{"compound": "Al2AsPO8", "space_group": "P222", "system": "-0.8% biaxial strain in the (100) plane", "method": "PBE+D3(BJ)", "maximum first-shell bond length around phosphorus [angstrom]": 1.571, "relative change in the (100) interplanar spacing [%]": 0.051}
{"compound": "Cd2SeTe", "space_group": "P3m1", "system": "+2.4% biaxial strain in the (0001) plane", "method": "DFT-LDA", "elastic strain energy [meV per atom]": 8.408, "average in-plane stress (tensile positive) [GPa]": 1.932}
{"compound": "V₄Tl₃O₈", "space_group": "Pmmn", "method": "PBE+U", "lattice parameter a [angstrom]": 3.126, "lattice constant b [angstrom]": 14.16, "unit-cell edge length c [angstrom]": 10.14}
{"compound": "LaZnSbSe", "space_group": "P4/nmm", "method": "r2SCAN meta-GGA", "softest optical mode frequency at q = 0 (negative if unstable) [cm^-1]": 40.55}
{"compound": "RbLiGe₂", "space_group": "Imm2", "method": "PET-MAD-S 1.6 (machine-learned potential)", "E_f [eV/atom]": 0.10}
{"compound": "InGa₄AlP₆", "space_group": "R3", "method": "DFT (PBEsol)", "remark": "doubtful", "static dielectric constant ε_0": 12.3}
{"compound": "NbWS4", "space_group": "Cm", "system": "+2.4% biaxial strain in the (100) plane", "method": "GFN1-xTB (tight binding)", "density of states N(E) averaged over approximately E_F ± 0.2 eV [states/eV per atom]": 0.834, "average in-plane stress (tensile positive) [GPa]": 3.936}
{"compound": "TaW₆", "space_group": "I4/mmm", "method": "EAM (force field)", "bulk modulus B [GPa]": 289}
{"compound": "beta-tungsten disilicide", "system": "-4.5% (0001) biaxial strain, out-of-plane dimension fixed", "method": "HSE06 hybrid DFT", "computed band-gap energy [eV]": 0.66, "measured": "WSi2 (hexagonal, P6222): band gap = 0.4 eV (film, thermal gap from intrinsic region above 800 K, metastable phase, sheet resistivity vs temperature)"}
{"compound": "HfRu₃Nb₂N₆", "space_group": "P3m1", "method": "r2SCAN+SOC", "remark": "doubtful: it includes the strain energy of another functional's geometry", "E_f [eV/atom]": -0.40}
{"compound": "θ-Al2O3", "space_group": "C2/m", "system": "+1.5% biaxial strain in the (001) plane", "method": "DFT (PBE)", "maximum first-shell bond length around oxygen [angstrom]": 2.044, "relative change in the (001) interplanar spacing [%]": -0.690}
{"compound": "TaW₅CN₅", "space_group": "P3m1", "method": "PET-OMAD-S (machine-learned potential)", "single-crystal elastic constant C44 [GPa]": 39.23, "ν_VRH": 0.448, "longitudinal sound speed in the polycrystalline material [km s⁻¹]": 4.471, "transverse wave speed c_T in a polycrystalline solid [km s⁻¹]": 1.374, "Debye temperature (elastic) [K]": 213.4}